Simulation summary

compound, space group, case, theory, result
BiGaO3, Pcca, -, r2SCAN meta-GGA, "lattice contribution to the thermal conductivity at 300 K, maximized over direction (Boltzmann equation, r2SCAN functional) 4.00 W m⁻¹ K⁻¹"
F6HgNi, R-3, -, r2SCAN+U, modulus of elasticity in shear 14 GPa; Young's modulus (Y) 38 GPa
HfO6V2, P4_2/mnm, temperature: 300, "self-consistent phonons (a learned potential corrected by r2SCAN+U, on DFT's structure as the potential relaxed it when warm)", "static ω_min in the supercell (SCPH, 300 K, r2SCAN+U-corrected MLIP) -31 1/cm; static frequency of the softest cell-doubling phonon at 300 K (SCPH, r2SCAN+U-corrected potential) -31 1/cm; SCPH-renormalized static frequency of the softest optical phonon at q = 0 and T = 300 K in an ML potential corrected to r2SCAN+U 25 1/cm; static ω(Γ) of the lowest optical branch, if polar (SCPH, T = 300 K, ML potential corrected to r2SCAN+U) 25 1/cm; anharmonicity score at 300 K with quantum zero-point motion (SCPH with an r2SCAN+U-corrected potential) 0.33; volume V at 300 K (SCPH, r2SCAN+U-corrected MLIP) 10.80 Å³/atom"
B2 CoGa, -, -, "Meep, on r2SCAN", extinction ratio of the wire-grid polariser at a wavelength of 248 nm 44.5 dB; wire-grid polarizer transmittance at 248 nm 37 %
CuTe2Y, P2/m, -, r2SCAN+rVV10, volumetric mass density 6.14 g/cc; formation energy ΔEcp relative to the most competing phases 23 meV atom⁻¹; cohesive energy per atom 4.41 eV atom⁻¹
Lu2O2S, P-3m1, (0001)-oriented surface, r2SCAN meta-GGA, surface formation energy 1.12 J m-2
Cs2Sb3Te6, C2/m, -, G₀W₀@r2SCAN, band narrowing at EF from r2SCAN to G0W0 -1 %; G0W0 occupied bandwidth (r2SCAN starting point) 4.75 eV; quasiparticle renormalization factor Z at EF from G₀W₀ on top of r²SCAN 0.653
GeTeTh, I4/mmm, -, r2SCAN+rVV10, bulk modulus B0 82 GPa
ScTa4C4, I4/m, -, r2SCAN meta-GGA, E_form -0.78 eV atom⁻¹
AlAuTe2, Ibam, -, r2SCAN+rVV10, bulk modulus B0 24 GPa
Na3P, P6_3/mmc, -, "AMSET without the carriers' screening of phonons (r2SCAN's bands fitted to HSE06's, with spin-orbit coupling)", "μe (AMSET, 600 K) 83 cm² V⁻¹ s⁻¹; n-type PF_max at 600 K calculated with AMSET 3.0 μW/(cm K²); thermoelectric power from AMSET for 10¹⁹ electrons/cm³ at 600 K -164 uV/K; ZT at optimal n-type doping (T = 600 K, assumed κL) 0.16; AMSET electron mobility along the second-best axis at 600 K 78 cm² V⁻¹ s⁻¹; Fröhlich scattering rate for electrons in the pristine material at 600 K 121.0 per ps"
D019 Fe3Ge, P63/mmc, (10-10) surface, r2SCAN meta-GGA, vacuum work function 4.65 eV
Se9Ta2, P-1, -, r2SCAN+rVV10, modulus of elasticity in shear 12 GPa; Young's modulus (Y) 31 GPa
AsK2Pt, Cmcm, -, r2SCAN meta-GGA, maximum local magnetic moment 0.15 Bohr magnetons; saturation magnetization 0.05 T; abs(P(EF)) 42 %
tetragonal As2BaNi2, I4/mmm, -, r2SCAN+rVV10, intermediate-to-maximum principal plasma frequency ratio 1; solar absorptance αs (flat surface) 48 %; luminous transmittance in daylight (10 nm film) 48 %; −Re(ε)/Im(ε) at a wavelength of 633 nm 0.00; power reflection coefficient at 633 nm 41 %; polarised reflectance contrast ΔR at 633 nm 3 points
O4Rb2W, C2/m, -, r2SCAN meta-GGA, volumetric mass density 4.86 g/cc; formation energy ΔEcp relative to the most competing phases -122 meV atom⁻¹; cohesive energy per atom 5.34 eV atom⁻¹